DFT results

NiPd4Al (space group Cmmm), (001) surface, ending in Pd2Al over NiPd2 | r²SCAN | work function 4.71 eV
(012) B4Fe3Mn surface (space group Pm), terminated by 2 B, with 2 Fe beneath | r²SCAN | work function 5.00 eV
(110) P4PdSi3 surface (space group I-42m), Si2P2-terminated, with PdSiP2 beneath | r²SCAN | work function 4.57 eV
(001) Fe3Ga4 surface (space group C2/m), terminated by 2 Ga, with Fe beneath | r²SCAN | work function 4.53 eV
Ba2Ca2Ni3C5 (space group C2/m), (100) surface, ending in Ca over C | r²SCAN | work function 2.43 eV
Ca2Al3Si4 (space group Cmc21), (010) surface, ending in Al over 2 Si | r²SCAN | work function 3.90 eV
(11-26) Ca3Pd2 surface (space group R-3), terminated by Ca (out of Ca3Pd), with Ca2Pd (out of Ca3Pd) and Ca3Pd4 beneath | r²SCAN | work function 2.71 eV
(0001) BMg2 surface (space group P-3m1), Mg-terminated, with Mg and 2 B beneath | r²SCAN | work function 4.00 eV
Cu5Cr2O10 (space group P-1), (001) surface, ending in O over O and Cu | r²SCAN | work function 5.90 eV
YIrSi2 (space group Immm), (100) surface, ending in YIrSi2 over YIrSi2 | r²SCAN | work function 4.33 eV
(0001) AsCuGeS surface (space group R3m), As-terminated, with Ge beneath | r²SCAN | work function 4.73 eV
(100) B6Eu surface (space group Pm-3m), B-terminated, with 4 B beneath | r²SCAN | work function 3.60 eV [observed: B6Eu (Pm-3m): work function 4.89 eV (298 K)]
(111) cubic Laves phase Al2Gd surface, terminated by 3 Al, with Gd beneath | r²SCAN | work function 4.48 eV
(101) CoGe2LaMn surface (space group I-4m2), Mn-terminated, with Ge beneath | r²SCAN | work function 4.11 eV
(101) DyFe2Ge2 surface (space group I4/mmm), Dy-terminated, with Fe beneath | r²SCAN | work function 2.66 eV
(011) BiHgN surface (space group P-1), terminated by Bi (out of BiHg), with Hg beneath | r²SCAN+rVV10 | work function 4.08 eV